| compound | symmetry | case | theory | result | observed |
|---|---|---|---|---|---|
| Cl₆InSb | C2/m | - | HSE | calculated band gap 2.28 eV | - |
| 2H-AgGaO2 | P63/mmc | - | r²SCAN | calculated band gap 1.11 eV | AgGaO2 (β, cristobalite type): band gap = 2.18 eV |
| Bi₂O₆Te | Cmce | at p = 6 GPa | GGA-PBEsol | volume 12.8 Å³ per atom | - |
| HfTaNb | P3m1 | - | r²SCAN | formation energy 0.06 eV per atom | - |
| calcium borophosphate (CaBPO₅) | P3₂21 | - | mBEEF | mean electron effective mass 0.55 electron masses | - |
| Ag₂Al intermetallic | Pmmn | biaxially strained by -1.5% in the (001) plane, cell otherwise fixed | r²SCAN | mean distance to the nearest neighbour 2.743 Å; shortest distance from Al to its first shell of neighbours 2.726 Å; longest distance from Al to its first shell of neighbours 2.923 Å | - |
| ordered Cd₀.₈₇₅Zn₀.₁₂₅S₀.₈₇₅Se₀.₁₂₅ | R3m | - | Stillinger-Weber (force field) | bulk modulus 63 GPa | - |
| uranium cobalt silicide (U₂Co₃Si) | P6₃/mmc | - | HSE | density of states within about 0.4 eV of the Fermi level 0.418 states/eV per atom; spin polarisation near the Fermi level 11.72 %; largest spin moment on one atom 0.812 μB | - |
| Al₂CCr₄Si | P-6m2 | - | LDA | net magnetic moment 0.00 μB per atom | - |
| NiAlPb intermetallic | F-43m | - | HSE | formation energy -0.14 eV per atom | - |
| USb2 | Pnma | - | MACE-MPA-0 (machine-learned potential) | lowest optical phonon at the zone centre (negative if imaginary) 43.26 cm⁻¹ | - |
| tantalum molybdenum selenide (Ta₄MoSe₁₀) | Cm | - | rVV10 | formation energy -0.71 eV per atom | - |